At the r²SCAN+rVV10 level, Ga0.63Zn0.32Sn0.05O1.36 glass (remark: a learned potential made the glass) shows a harmonic heat capacity (500 K) of 0.569 J/(g K) and a harmonic heat capacity (600 K) of 0.588 J/(g K). At the r²SCAN+rVV10 level, Al0.65Si0.16Hf0.1Zr0.09O1.68 glass (remark: a learned potential made the glass) shows a harmonic heat capacity (500 K) of 0.745 J/(g K) and a harmonic heat capacity (600 K) of 0.784 J/(g K). At the r²SCAN+rVV10 level, C-H-Si-B glass (32 at.% H, 15 at.% Si and 10 at.% B, balance C, density 2.327 g/cm³) (remark: a learned potential made the glass) shows a harmonic heat capacity (100 K) of 0.170 J/(g K), a harmonic heat capacity (150 K) of 0.345 J/(g K), a harmonic heat capacity (200 K) of 0.531 J/(g K), a harmonic heat capacity (250 K) of 0.715 J/(g K), a harmonic heat capacity (300 K) of 0.888 J/(g K) and a harmonic heat capacity (400 K) of 1.18 J/(g K). According to r²SCAN+rVV10, In0.84Si0.16O1.58 glass (remark: a learned potential made the glass) has a harmonic heat capacity (100 K) of 0.173 J/(g K), a harmonic heat capacity (150 K) of 0.250 J/(g K), a harmonic heat capacity (200 K) of 0.309 J/(g K), a harmonic heat capacity (250 K) of 0.353 J/(g K), a harmonic heat capacity (300 K) of 0.386 J/(g K) and a harmonic heat capacity (400 K) of 0.428 J/(g K). At the r²SCAN+rVV10 level, amorphous Si58Ca16Ti15B11 oxide (remark: a learned potential made the glass; the cells have voids) shows a harmonic heat capacity (500 K) of 0.935 J/(g K) and a harmonic heat capacity (600 K) of 0.991 J/(g K). At the r²SCAN level, non-crystalline W0.57Mo0.12B0.31 (remark: a learned potential made the glass) shows a harmonic heat capacity (100 K) of 0.103 J/(g K), a harmonic heat capacity (150 K) of 0.132 J/(g K), a harmonic heat capacity (200 K) of 0.152 J/(g K), a harmonic heat capacity (250 K) of 0.165 J/(g K), a harmonic heat capacity (300 K) of 0.175 J/(g K) and a harmonic heat capacity (400 K) of 0.187 J/(g K). At the r²SCAN+rVV10 level, In0.19Se0.81 glass (remark: a learned potential made the glass) shows a harmonic heat capacity (100 K) of 0.216 J/(g K), a harmonic heat capacity (150 K) of 0.250 J/(g K), a harmonic heat capacity (200 K) of 0.266 J/(g K), a harmonic heat capacity (250 K) of 0.274 J/(g K), a harmonic heat capacity (300 K) of 0.279 J/(g K) and a harmonic heat capacity (400 K) of 0.284 J/(g K). At the r²SCAN+rVV10 level, Ag0.17Ge0.47Te0.31Se0.05 glass (remark: a learned potential made the glass) shows a harmonic heat capacity (100 K) of 0.198 J/(g K), a harmonic heat capacity (150 K) of 0.228 J/(g K), a harmonic heat capacity (200 K) of 0.240 J/(g K), a harmonic heat capacity (250 K) of 0.247 J/(g K), a harmonic heat capacity (300 K) of 0.251 J/(g K) and a harmonic heat capacity (400 K) of 0.255 J/(g K). According to r²SCAN+rVV10, amorphous Al74Si18Ba8 oxynitride with 34% N (remark: a learned potential made the glass) has a harmonic heat capacity (100 K) of 0.206 J/(g K), a harmonic heat capacity (150 K) of 0.345 J/(g K), a harmonic heat capacity (200 K) of 0.470 J/(g K), a harmonic heat capacity (250 K) of 0.574 J/(g K), a harmonic heat capacity (300 K) of 0.657 J/(g K) and a harmonic heat capacity (400 K) of 0.776 J/(g K). At the r²SCAN+rVV10 level, C-H glass (33 at.% H, balance C, density 2.518 g/cm³) (remark: a learned potential made the glass; the glass is under strong stress) shows a harmonic heat capacity (100 K) of 0.0932 J/(g K), a harmonic heat capacity (150 K) of 0.227 J/(g K), a harmonic heat capacity (200 K) of 0.393 J/(g K), a harmonic heat capacity (250 K) of 0.578 J/(g K), a harmonic heat capacity (300 K) of 0.772 J/(g K) and a harmonic heat capacity (400 K) of 1.14 J/(g K). At the r²SCAN+rVV10 level, Ti0.85Hf0.15O2 glass (remark: a learned potential made the glass) shows a harmonic heat capacity (100 K) of 0.198 J/(g K), a harmonic heat capacity (150 K) of 0.321 J/(g K), a harmonic heat capacity (200 K) of 0.419 J/(g K), a harmonic heat capacity (250 K) of 0.493 J/(g K), a harmonic heat capacity (300 K) of 0.548 J/(g K) and a harmonic heat capacity (400 K) of 0.619 J/(g K). At the r²SCAN+rVV10 level, Ge0.33Te0.45Se0.22 glass (remark: a learned potential made the glass) shows a harmonic heat capacity (500 K) of 0.249 J/(g K) and a harmonic heat capacity (600 K) of 0.250 J/(g K).